Computed values

[HSE06 hybrid DFT] Zr2TiCu3 in P4/mmm: formation energy = -0.08 eV per atom
[vdW-DF2] ZnFeCr3AlSe8 in R3m (remark: not the ground state; doubtful: it includes the strain energy of another functional's geometry): formation energy = -0.53 eV per atom
[r2SCAN+D3(BJ)] CIN in R3m: formation energy = 0.42 eV per atom; vs expt.: formation enthalpy = 166.2 kJ/mol (298 K)
[DFT-LDA] Pt7Co4 in P-1 (remark: doubtful: it includes the strain energy of another functional's geometry): formation energy = 0.03 eV per atom
[PET-MAD-S 1.6 (machine-learned potential)] ordered Cd0.75Hg0.25S0.5Te0.5 in Pmm2: formation energy = -0.55 eV per atom
[MACE-MPA-0 (machine-learned potential)] rosiaite-type lead metaantimonate: formation energy = -1.61 eV per atom
[GGA-PBEsol] SrAgTeI in P4/nmm: formation energy = -1.03 eV per atom
[GGA-PBEsol] YCuSi in P4/nmm: formation energy = -0.69 eV per atom
[HSE06 hybrid DFT] Sr3Tl in P4/mmm: formation energy = -0.25 eV per atom
[DFT-LDA] ordered HgGaS1.5Se0.5 in R3m (remark: doubtful: it includes the strain energy of another functional's geometry): formation energy = -0.31 eV per atom
[MACE-MPA-0 (machine-learned potential)] Co5Zn3 in Cmmm: formation energy = 0.05 eV per atom
[GGA-PBEsol] Mg2B3 in C2/m (remark: doubtful: the cell's symmetry or starting geometry may have kept it from a lower structure): formation energy = 0.63 eV per atom
[r2SCAN meta-GGA] CuAlSTe in Ama2: formation energy = -0.59 eV per atom
[PBEsol+D3(BJ)] InCuO in Cmme (remark: doubtful: it includes the strain energy of another functional's geometry): formation energy = -0.37 eV per atom
[SOGGA] BaIrSn in P4/nmm: formation energy = -0.45 eV per atom
[HSE06 hybrid DFT] AgCrTe2 in R-3m: formation energy = -0.36 eV per atom